Simulation summary

[r²SCAN] Bi2S3, sheet, -2% biaxial strain in its plane: VBM depth below vacuum = 6.57 eV
[PBE] Nb₃Ta₃Si₄ in Amm2, +1.6% equibiaxial strain in (001), other strain components zero: average nearest-neighbor distance = 2.573 Å, shortest Ta–neighbor distance in the first coordination shell = 2.624 Å, maximum first-shell Ta–neighbour separation r_max = 2.727 Å
[PBE] Zn₂SnMgO₄ in C2/m, P = 12 GPa: computed energy band gap = 0.62 eV
[rVV10] Mo₂S₂SeTe in P3m1: a = 3.347 Å, lattice constant c = 26.06 Å, theoretical density = 6.078 g/cc, average nearest-neighbor distance = 2.530 Å
[vdW-DF-cx] In3Li5O4 in C2/m: density of states N(E) averaged over approximately E_F ± 0.4 eV = 0.185 states/eV per atom
[GFN1-xTB (tight binding)] CSi₉ in I4̄m2: second-order elastic constant C44 = 64.56 GPa
[PBEsol] tungsten carbide in Cmcm: a = 3.024 Å, lattice constant b = 9.788 Å, lattice constant c = 2.967 Å, theoretical density = 14.81 g/cc, average nearest-neighbor distance = 2.124 Å, shortest C–neighbor distance in the first coordination shell = 2.124 Å; vs expt.: WC (hexagonal, P-6m2): density = 15630 kg/m³, or 15.63 g/cm³
[PBEsol] Cu₂Ca₃O₄Cl₂ in I4/mmm, uniaxially strained by +2.4% along [001], zero transverse strain: density of states N(E) averaged over approximately E_F ± 0.4 eV = 0.141 states/eV per atom, elastic strain energy = 1.271 meV/atom, uniaxial stress σ (positive in tension) = 1.048 GPa
[GLLB-SC] MoWTe₄ in P6̄m2, +1.5% biaxial strain parallel to (0001): computed energy band gap = 1.05 eV
[PET-MAD-S 1.6 (machine-learned potential)] GaZr in P-6m2, on the lattice of HfZr (remark: without LO-TO splitting): maximum zone-center phonon frequency (no LO-TO splitting) = 150 1/cm
[SevenNet-0 (machine-learned potential)] TiHf₂Mg in Pmm2: Voigt–Reuss–Hill shear modulus = 19.34 GPa, aggregate Young's modulus Y (VRH) = 54.00 GPa
[rev-vdW-DF2] antimony(III) chloride in R3̄, P = 1 GPa: direction-averaged hole mass m_h (harmonic mean) = 2.041 m₀
[LDA] Ga₂In₄N₃As₃ in Cm: formation energy from the elements = -0.11 eV/atom
[PBE] W₂VTiN₂ in C222₁: cell volume per atom = 11.7 Å³/atom
[SCAN] β-quartz silicon dioxide (remark: doubtful: it includes the strain energy of another functional's geometry): energy difference ΔE with respect to the C2221 phase = 0.89 meV/atom
[PBE+D3(BJ)] Mo₂WNbSe₈ in Imm2, +1.5% biaxial strain parallel to (010): maximum first-shell Se–neighbour separation r_max = 2.596 Å, (010) out-of-plane strain = -0.600 %